| compound | system | method | remark | ¹⁷⁷Hf Fermi contact hyperfine interaction [MHz] | ¹⁷⁷Hf anisotropic hyperfine parameter b (A∥ = a + 2b) [MHz] |
|---|---|---|---|---|---|
| monoclinic HfO2 | substitutional La on the Hf site paired with substitutional W on the Hf site, charge -2, spin 3/2, about C1 symmetry, nucleus: Hf with 7 O at 2.06 to 2.19 Å, 3.2 Å from the atom with the most spin | DD-PBE0 on HSE06 geometries | hardly checked against measurements for such a metal; the isotropic part lacks core polarization | 7.71 | -0.13 |